{"compound": "Hf2Se6Ti", "space_group": "R-3", "system": "freestanding sheet, 1 layer thick", "method": "LDA", "remark": "doubtful", "work function [eV]": 5.5}
{"compound": "(100)-oriented SiSn surface", "space_group": "Pmma", "system": "H-capped slab of thickness 6.4 Å", "method": "PBE", "electron affinity (EA) [eV]": 4.0}
{"compound": "H4K2Pd", "space_group": "I4/mmm", "method": "PET-MAD-S 1.6 (machine-learned potential)", "formation energy [eV/atom]": -0.3}
{"compound": "Cu4NaO4", "space_group": "P-3m1", "method": "PBE", "cell volume per atom [Å³ per atom]": 13}
{"compound": "MnSi2", "space_group": "I4/mcm", "method": "PBE", "lattice parameter a [Å]": 5.683, "lattice parameter c [Å]": 4.660, "ρ [g/cm3]": 4.903, "average distance from each atom to its closest neighbor [Å]": 2.410, "minimum atomic pair distance r_min [Å]": 2.330, "experiment": "MnSi2 (phase not stated): density = 5.24 g/cm³ (286 K)"}
{"compound": "Al3InN4", "space_group": "Pm-3m", "system": "Y-on-In substitution (Y(In)), substituted fraction x = 1/4", "method": "PET-OMat-S (machine-learned potential)", "substitution energy E_sub [eV]": -2.9}
{"compound": "O4SiSn", "space_group": "Cmmm", "method": "r2SCAN+D3(BJ)", "calculated VBM–CBM gap [eV]": 2.9}
{"compound": "Ge3N4", "space_group": "I-43d", "system": "neutral H interstitial defect (H(i)), 28-atom supercell", "method": "PBEsol", "calculated largest gap near EF [eV]": 1.582, "calculated energy separation between the highest filled and lowest empty states [eV]": 0.000}
{"compound": "Li5O5Sb", "space_group": "C2/m", "system": "neutral H interstitial defect (H(i)), 44-atom supercell", "method": "PBEsol", "remark": "doubtful: the moment doesn't fit the electron count, so bands are partly filled on this k-mesh", "total spin magnetic moment of the cell [μ_B]": 0.555, "highest spin magnetic moment among all atomic sites [μ_B]": 0.125}
{"compound": "HfO2", "space_group": "P42/nmc", "system": "(100) surface, 5.4 Å film", "method": "r²SCAN", "electron affinity (EA) [eV]": 2.0, "experiment": "HfO2 (phase not stated): electron affinity = 2.7 eV"}
{"compound": "Hf2SSe3", "space_group": "P3m1", "system": "As-on-S substitution (As(S)), substituted fraction x = 1/4", "method": "PBEsol", "remark": "doubtful: it includes the strain energy of another functional's geometry", "substitution energy E_sub [eV]": 2.5}
{"compound": "AuCu3-type Sn3Y", "space_group": "Pm-3m", "method": "PW91", "remark": "doubtful", "density of electronic states g(E) within roughly 0.2 eV on either side of the Fermi level [states/eV per atom]": 0.482}
{"compound": "(11-20)-oriented AsCdClMg surface", "space_group": "P3m1", "system": "film thickness 4.4 Å", "method": "PBEsol+D3", "remark": "doubtful: it includes the strain energy of another functional's geometry", "surface energy [J/m^2]": 0.4}
{"compound": "Hf3AlN", "space_group": "Cmcm", "method": "PBEsol", "formation energy [eV/atom]": -1.1}
{"compound": "tetragonal O3PbTi", "space_group": "P4mm", "system": "P-on-O substitution (P(O)) (next to 2 Ti), +2% equibiaxial strain parallel to (001), P doping level 4.17%", "method": "PBEsol", "lattice parameter a [Å]": 3.952, "lattice parameter c [Å]": 4.215, "mean dopant-site bond length (CN = 2) [Å]": 2.323, "ΔV/V (per-atom volumes) [%]": 4.558}
{"compound": "chalcopyrite MgP2Si", "space_group": "I-42d", "system": "neutral Si-on-P antisite defect (Si(P)), pure-element reservoirs, 32-atom supercell", "method": "r²SCAN", "remark": "doubtful: it includes the strain energy of another functional's geometry", "formation energy [eV]": 2.3}
{"compound": "HfO3Se5Ta3", "space_group": "Pmm2", "method": "PBEsol", "density of electronic states g(E) within roughly 0.4 eV on either side of the Fermi level [states/eV per atom]": 0.291}
{"compound": "Bi4SSe5", "space_group": "Pm", "method": "PET-OMat-S+D3(BJ) (machine-learned potential)", "cell volume per atom [Å³ per atom]": 28}
{"compound": "(11-20)-oriented MnSb surface", "space_group": "P63/mmc", "system": "film thickness 6.0 Å", "method": "PBEsol", "density of electronic states g(E) within roughly 0.4 eV on either side of the Fermi level [states/eV per atom]": 0.734, "spin polarisation in the vicinity of the Fermi level [%]": -3.47, "highest spin magnetic moment among all atomic sites [μ_B]": 3.433}
{"compound": "antifluorite Mg2Ge", "space_group": "Fm-3m", "system": "Sb substituting for Ge, 1 in 8", "method": "PBE", "calculated energy separation between the highest filled and lowest empty states [eV]": 0.000, "calculated largest gap near EF [eV]": 0.227, "experiment": "undoped Mg2Ge (antifluorite, Fm-3m): band gap = 0.54 eV (298 K, indirect)"}
{"compound": "AlAs5In4", "space_group": "Cm", "system": "neutral As-site vacancy (V(As)) (site 1 of 5), pure-element reservoirs, 30-atom supercell", "method": "PBE+D3", "remark": "doubtful: it includes the strain energy of another functional's geometry", "formation energy [eV]": 2.3}
{"compound": "Zn5SSe4", "space_group": "I-4m2", "system": "(100) surface, 7.9 Å film", "method": "PBEsol", "VBM depth below vacuum [eV]": 5.7}
{"compound": "(11-20)-oriented AgCl2Li surface", "space_group": "R3m", "system": "film thickness 6.0 Å", "method": "LDA", "remark": "doubtful: it includes the strain energy of another functional's geometry", "surface energy [J/m^2]": 0.2}
{"compound": "AuIP2", "space_group": "Pmma", "method": "r²SCAN", "density of electronic states g(E) within roughly 0.4 eV on either side of the Fermi level [states/eV per atom]": 0.476}